Simulation summary

## strontium zincate (SrZnO2) [Pnma]
py-sc-fermi, on r2SCAN's energies with HSE06's band edges results
Fermi energy EF above the valence band maximum at 300 K: 0.80 eV
log10 of the free hole concentration in cm⁻³ at 300 K: 7.2
base-10 logarithm of the number of acceptor atoms in solid solution per cubic centimeter: 18.3